Calculated properties

| Crystal | Symmetry | Functional | Result |
|---|---|---|---|
| Hg4AsI5 | Cmce | r2SCAN+rVV10 | field gradient Vzz (As) -0.43 ×10²¹ V/m²; field gradient's asymmetry (As) 0.12; quadrupole coupling size (As) 3.20 MHz; highest NQR line (As) 1.60 MHz |
| AuV2O6 | P-1 | r2SCAN+U | field gradient Vzz (V) 1.71 ×10²¹ V/m²; field gradient's asymmetry (V) 0.63; quadrupole coupling size (V) 2.15 MHz; highest NQR line (V) 0.441 MHz |
| Ta2WMo | P4/mmm | DFT-r2SCAN | field gradient Vzz (Ta) 0.09 ×10²¹ V/m²; field gradient's asymmetry (Ta) 0.00; quadrupole coupling size (Ta) 7.03 MHz; highest NQR line (Ta) 1.51 MHz; field gradient Vzz (Mo) -0.24 ×10²¹ V/m²; field gradient's asymmetry (Mo) 0.00 |
| VNpNaCl6 | P-31c | r2SCAN+U | field gradient Vzz (Na) -0.038 ×10²¹ V/m²; field gradient's asymmetry (Na) 0.00; quadrupole coupling size (Na) 0.095 MHz; highest NQR line (Na) 0.047 MHz; field gradient Vzz (V) -0.46 ×10²¹ V/m²; field gradient's asymmetry (V) 0.00 |